Computed values

Calculations on the Cu adatom on the mixed Al–Cu termination of C2/m CuAl(20-1) (outermost atoms shifted to the lowest minimum found at (1×1) periodicity, cell choice β = 125°) with r²SCAN (remark: not checked against measurements; this form of the face wouldn't be stable in equilibrium) yield a hTST prefactor for jumps in the [0-10] direction of 1.1 THz and a size of the imaginary frequency along the reaction coordinate at the transition state, migration along [0-10] of 2.0 THz. Calculations on a single Rh vacancy at the mixed Rh/Si-terminated RhSi(101) surface (MnP type) (terminating atoms displaced, lowest energy found at the periodicity of the truncated bulk) with r²SCAN (remark: not checked against measurements; a lower path may exist) yield a hTST prefactor for jumps in the [010] direction of 66 THz and a size of the imaginary frequency along the reaction coordinate at the transition state, migration along [010] of 3.1 THz. With r²SCAN, we obtain for the Al adatom on Al-terminated D023 Al3Zr(112) (bulk-truncated surface, most stable termination) (remark: not checked against measurements; may include the magnetism of the slab's underside) a hTST prefactor for jumps in the [-110] direction of 66 THz and a size of the imaginary frequency along the reaction coordinate at the transition state, migration along [-110] of 0.9 THz. With r²SCAN, we obtain for the Cu adatom on Al-terminated θ-CuAl2(110) (terminating atoms displaced, lowest energy found at the periodicity of the truncated bulk) (remark: not checked against measurements) a hTST prefactor for jumps in the [1-11] direction of 7.3 THz and a size of the imaginary frequency along the reaction coordinate at the transition state, migration along [1-11] of 2.4 THz.